Calculations on GdFeO3 [Pnma] with r²SCAN+U (remark: the magnetic order is undecided) yield a largest atomic moment of 6.85 μB, a magnetisation of 0.00 T and a lead of parallel spins over the best other order of -113 meV per magnetic atom. As measured, it has a saturation magnetisation of 0.0094 T (orthorhombically distorted perovskite).

With r²SCAN, we obtain for Ga12O17(OH) [Cm] a formation energy of -1.96 eV per atom.

Calculations on Sc2B2C [R-3m] (spin-orbit: if heavy) with linear response in r²SCAN yield an electron-phonon coupling λ of 0.37.

Calculations on Li5RhN4 [P4/m] with r²SCAN yield a formation energy of -0.31 eV per atom.

Calculations on Nb4CoGe [P4/mcc] with r²SCAN yield a bulk modulus of 194 GPa.

Calculations on Mo5Ge3 [I4/mcm] with r²SCAN yield a rise of the highest Raman-active line for 1% of linear compression of 17.8 cm⁻¹.

Calculations on RuOs2B6 [Pmmn] with r²SCAN yield a density of 11.10 g/cm³, an energy above competing phases of -1 meV/atom, a cohesive energy of 6.90 eV/atom and a states at Fermi level of 0.19 per eV per atom.

Calculations on Zr4N3 [P4/mmm] with PBEsol yield a bulk modulus of 223 GPa.

Calculations on RbCu3O2 [C2/m] with HSE06 yield a volume of 20.6 Å³ per atom.

Calculations on K2C6F [P-3m1] with r²SCAN yield a shear modulus of 57 GPa and a Young's modulus of 138 GPa.

Calculations on the (111) surface plane of LaO (lanthanum monoxide) [Fm-3m] with PBEsol yield a surface energy of 1.31 J/m².

With r²SCAN, we obtain for LiScRhH6 [F-43m] a bulk modulus of 73 GPa.

Calculations on Ag3GeF7 [Cm] with PBEsol, with HSE06's band energies yield a momentum relaxation time of holes of 1 fs, a hole mobility from full matrix elements, along the best axis of 1 cm²/(V s), a size of the Seebeck coefficient with 10¹⁸ holes per cm³, by that model of 710 μV/K, a holes' density-of-states mass on HSE06's bands of 6.79 mₑ, a weighted electron mobility, the mobility times the density-of-states mass to the power 3/2 of 7 cm²/(V s) and a weighted hole mobility, the mobility times the density-of-states mass to the power 3/2 of 7 cm²/(V s).

Calculations on HfSnO4 [Pmmm] with r²SCAN yield a lattice thermal conductivity in its best direction at 300 K by the Boltzmann equation in r2SCAN of 36.54 W/(m K).

Calculations on AcCoC2 [P41] (temperature: 600, bands: hse06, carriers: electrons, doping: 19) with AMSET without the carriers' screening of phonons (r²SCAN's bands fitted to HSE06's, with spin-orbit coupling) yield a Seebeck coefficient with 10¹⁹ electrons per cm³ at 600 K by AMSET of -434 μV/K, a peak power factor with electrons at 600 K by AMSET of 30.0 μW/(cm K²), a peak power factor with electrons at 600 K by AMSET along the best axis of 42.4 μW/(cm K²), a ratio of the best axis's peak power factor with electrons at 600 K by AMSET to the worst axis's at that doping of 6.0 and a peak figure of merit with electrons at 600 K for an assumed lattice of 1.09.

With HSEsol, we obtain for LaAl3SiC4 [Cm] a formation energy of -0.29 eV per atom.

Calculations on Sc2CuN [R-3m] with r²SCAN yield a shear modulus of 65 GPa and a Young's modulus of 165 GPa.

Calculations on BaPbAl4O8 [P2_1] with r²SCAN yield a shear modulus of 42 GPa and a Young's modulus of 108 GPa.

Calculations on L12 Ni3Ge with r²SCAN yield a formation energy of -0.24 eV per atom. In experiments on it, the formation enthalpy is -117 kJ/mol, or -0.303 eV/atom.

With Boltzmann equation in PET-MAD, on a structure that the potential relaxed and DFT didn't, we obtain for ZnSb2O6 (zinc antimonate) [P-31m] (temperature: 300) a share of the lattice thermal conductivity that is tunnelling between modes at 300 K by the Boltzmann equation in a learned potential of 4.71 %, a share of the heat-carrying phonons' scattering that is by four-phonon collisions at 300 K by the Boltzmann equation in a learned potential of 11.9 %, a free path beyond which half of the heat is carried at 300 K by the Boltzmann equation in a learned potential of 21.3 nm, a lattice thermal conductivity along a at 300 K by the Boltzmann equation in a learned potential of 8.28 W/(m K), a lattice thermal conductivity along b at 300 K by the Boltzmann equation in a learned potential of 8.28 W/(m K) and a lattice thermal conductivity along c at 300 K by the Boltzmann equation in a learned potential of 4.65 W/(m K).

With r²SCAN, we obtain for Mg9Zn3N8 [P4/mmm] a net magnetic moment of 0.00 μB per atom.

With HSE06, we obtain for Be3Sn2P4Se [I-4m2] a complexity factor of the electrons in HSE06 of 2.6, an electron mass in HSE06, in the lightest direction of 0.49 mₑ, an electron mass in HSE06, in the heaviest direction of 0.51 mₑ, a least vertical distance from the electrons' band to the next, near its edge, in HSE06 of 0.17 eV, an assured complexity factor of the electrons in HSE06 of 2.6 and an assured density-of-states mass of the electrons in HSE06 of 0.95 mₑ.

With r²SCAN, we obtain for Pd5Au2O8 [P2_1/c] a formation energy of -0.42 eV per atom.

Calculations on W2O3 (ditungsten trioxide) [R-3c] with r²SCAN+U yield a volume of 12.4 Å³ per atom.